DFT results

Task: estimate the r2SCAN+rVV10 result for MgCl2·2H2O (C2/m).
Answer: O–H nearest-neighbor distance 0.97 Å, Mg–O nearest-neighbor distance 2.02 Å and H–Cl nearest-neighbor distance 2.21 Å

Task: estimate the r2SCAN+U result for SnV3O8 (Cm).
Answer: V–O nearest-neighbor distance 1.64 Å and Sn–O nearest-neighbor distance 1.97 Å